Calculated properties

Task: estimate the TPSS result for Zr4PdPtNi2Si4 (space group Pm).
Answer: hole mass (harmonic mean over directions) 0.829 m_e

Q: What does DFT-r2SCAN give for orthorhombic cadmium diphosphide (at 2 GPa)?
A: The hole mass (harmonic mean over directions) is 0.550 m_e.

Task: estimate the WC result for CaMg5Se6 (space group C2/m) (+0.8% biaxial strain in the (100) plane).
Answer: hole mass (harmonic mean over directions) 0.374 m_e, energy relative to the unstrained cell 1.086 meV/atom and mean in-plane stress, positive in tension 0.992 GPa

Q: What does rVV10 give for C31H19N3 (space group Cc) (at 4.5 GPa)?
A: The hole mass (harmonic mean over directions) is 2.359 m_e.

Q: What does AM05 give for In2Zn2O5 (space group P-3m1) (on the lattice of Sc2Zn2O5)?
A: The hole mass (harmonic mean over directions) is 1.574 m_e.

Task: estimate the r2SCAN+D3(BJ) result for elemental nitrogen (N) (space group P6_3/mmc) (+1% biaxial strain in the (0001) plane) (remark: doubtful).
Answer: hole mass (harmonic mean over directions) 3.030 m_e

Q: What does rSCAN give for YScO4 (space group Cm) (+1% biaxial strain in the (001) plane)?
A: The hole mass (harmonic mean over directions) is 1.854 m_e.

Q: What does DFT-r2SCAN give for Na2LiSbS4 (space group C2) (remark: doubtful)?
A: The hole mass (harmonic mean over directions) is 4.869 m_e.